{"formula": "ordered NaIn0.5Ga0.5Se2", "sg": "I-4", "case": "(100) facet, 10.1 Å film", "xc": "optB88-vdW", "electron affinity [eV]": 3.95}
{"formula": "Hf3Zr2C2N3", "sg": "I4mm", "xc": "r²SCAN+SOC", "density of states within about 0.2 eV of the Fermi level [states/eV per atom]": 0.239}
{"formula": "Bi6In12Ag", "sg": "R-3", "xc": "PBEsol", "density of states within about 0.4 eV of the Fermi level [states/eV per atom]": 0.498, "elastic constant C11 [GPa]": 44.77, "elastic constant C12 [GPa]": 45.36, "elastic constant C13 [GPa]": 38.87, "elastic constant C33 [GPa]": 33.86, "elastic constant C44 [GPa]": 1.48}
{"formula": "Pd2Cu3Ga8", "sg": "Cmmm", "case": "Zn substituting for Ga (next to 4 Cu, 4 Ga and 2 Pd), 1 in 16", "xc": "PBEsol", "density of states within about 0.4 eV of the Fermi level [states/eV per atom]": 0.314}
{"formula": "MgCaP2Se6", "case": "atomically thin sheet", "xc": "PBEsol", "calculated widest gap near the Fermi level [eV]": 2.051, "calculated gap between filled and empty levels [eV]": 2.051}
{"formula": "Cs2BiCl5", "sg": "I4mm", "xc": "HLE17", "calculated widest gap near the Fermi level [eV]": 4.134, "calculated gap between filled and empty levels [eV]": 4.134}
{"formula": "antiperovskite InTi3N", "case": "tin at the indium position, 1 in 8", "xc": "r²SCAN+rVV10", "remark": "doubtful: the moment doesn't fit the electron count, so bands are partly filled on this k-mesh", "calculated gap between filled and empty levels [eV]": 0.000}
{"formula": "ordered Si0.5Ge0.125Sn0.375", "sg": "Pmm2", "case": "cobalt at the silicon position (site 3 of 3), 1 in 16", "xc": "LDA", "remark": "doubtful: it includes the strain energy of another functional's geometry", "substitution energy [eV]": 0.57}
{"formula": "ordered Mg0.5Zn1.5Y", "sg": "P-3m1", "case": "lanthanum at the yttrium position (site 3 of 3), 1 in 12", "xc": "r²SCAN", "substitution energy [eV]": 0.22}
{"formula": "Zr4HfC4N", "sg": "I4/mmm", "case": "(110) facet, 9.3 Å film", "xc": "optB88-vdW", "remark": "doubtful: it includes the strain energy of another functional's geometry", "surface energy [J/m2]": 1.82}
{"formula": "Ir6Ta7", "sg": "R-3m", "xc": "HSE06", "remark": "doubtful: it includes the strain energy of another functional's geometry", "energy of formation [eV/atom]": -0.65}
{"formula": "Sn5S6Se4", "case": "As substituting for S (site 2 of 3) in a sheet, 1 in 12", "xc": "r²SCAN+rVV10", "remark": "doubtful", "net spin moment of the cell [μB]": 0.333, "largest spin moment on one atom [μB]": 0.089}
{"formula": "ordered Ga0.8Al0.2P0.2Sb0.8", "sg": "R3m", "case": "silicon at the gallium position (site 3 of 4), 1 in 12", "xc": "LDA", "remark": "doubtful: it includes the strain energy of another functional's geometry", "substitution energy [eV]": 1.19}
{"formula": "Cu3Pt9B5", "sg": "P-62m", "case": "neutral copper vacancy, 34-atom cell", "xc": "HISS", "density of states within about 0.4 eV of the Fermi level [states/eV per atom]": 0.150}
{"formula": "MgCdSSe", "sg": "Cm", "xc": "r²SCAN-L", "mean electron mass [m_e]": 0.20}
{"formula": "ZnTa4C2P", "sg": "P-6m2", "case": "boron at the carbon position, 1 in 8", "xc": "r²SCAN", "substitution energy [eV]": -0.09}
{"formula": "Pd20Te7", "sg": "R-3", "case": "I substituting for Te (12-fold site), 1 in 14", "xc": "rMS-RPBEl", "remark": "doubtful: it includes the strain energy of another functional's geometry", "substitution energy [eV]": 1.90}
{"formula": "PdMoHf2", "sg": "P4/mmm", "case": "(110) facet, 9.3 Å film", "xc": "HISS", "remark": "doubtful: it includes the strain energy of another functional's geometry", "surface energy [J/m2]": 2.29}
{"formula": "Pd3Pt4Mn", "sg": "I4/mmm", "xc": "PBEsol", "lattice constant a [Å]": 3.863, "lattice constant c [Å]": 15.62, "density [g/cm³]": 16.45, "mean distance to the nearest neighbour [Å]": 2.718, "mean distance from Mn to its 12 nearest neighbours [Å]": 2.720}
{"formula": "thorium monoantimonide", "case": "(110)-oriented slab, about 11 Å thick, with Gd for the outermost Th", "xc": "PBEsol+SOC", "calculated band gap [eV]": 0.00}
{"formula": "Ga13CN", "sg": "R3m", "xc": "HSE06", "bulk modulus [GPa]": 75}
{"formula": "Zr8C4N", "sg": "R-3m", "xc": "PET-MAD-S 1.6 (machine-learned potential)", "bulk modulus [GPa]": 133}
{"formula": "Ti2NbHfC4", "sg": "Cm", "xc": "GAM", "density of states within about 0.2 eV of the Fermi level [states/eV per atom]": 0.254}
{"formula": "In2PdCa", "sg": "Cmcm", "case": "(001) facet, 15.5 Å film", "xc": "HSE06", "density of states within about 0.2 eV of the Fermi level [states/eV per atom]": 0.466}
{"formula": "Mg2HgSeSTe", "sg": "Cm", "xc": "HSE06", "density [g/cm³]": 4.817, "mean distance to the nearest neighbour [Å]": 2.578, "lattice constant a [Å]": 7.447, "lattice constant b [Å]": 12.89, "lattice constant c [Å]": 10.51, "β of the conventional cell [°]": 90.03}
{"formula": "Al3Pt2Ir", "sg": "I4/mmm", "case": "neutral iridium-on-platinum antisite defect (next to 8 Al and 4 Ir), 24-atom cell, from the pure elements", "xc": "r²SCAN", "defect formation energy [eV]": 0.02}
{"formula": "Ru6NbTa5", "sg": "C2/m", "case": "neutral ruthenium vacancy (next to 2 Nb, 5 Ru and 6 Ta), 24-atom cell, from the pure elements", "xc": "r²SCAN", "defect formation energy [eV]": 2.53}
{"formula": "IrCs4O4", "sg": "C2/m", "case": "(010) facet, 13.3 Å film", "xc": "r²SCAN", "mean distance to the nearest neighbour [Å]": 2.336, "distance between the film's outermost nuclei [Å]": 12.40, "shortest distance between two atoms [Å]": 1.882}
{"formula": "ordered Hf0.25Zr0.25Ti0.5N", "sg": "P4/mmm", "case": "molybdenum at the titanium position, 1 in 8", "xc": "HSE06", "density of states within about 0.4 eV of the Fermi level [states/eV per atom]": 0.350}
{"formula": "ilmenite-type magnesium metasilicate", "case": "tungsten at the magnesium position, 1 in 14", "xc": "HSE06", "remark": "doubtful: it includes the strain energy of another functional's geometry", "substitution energy [eV]": 8.16}
{"formula": "CoCu4Al5", "sg": "C2/m", "case": "(100) surface, 15.0 Å film", "xc": "r²SCAN+rVV10", "density of states within about 0.2 eV of the Fermi level [states/eV per atom]": 0.391}
{"formula": "Ru5Nb3B2", "sg": "P4/mbm", "case": "neutral ruthenium vacancy (4-fold site), 40-atom cell, from the pure elements", "xc": "PBEsol", "defect formation energy [eV]": 2.86}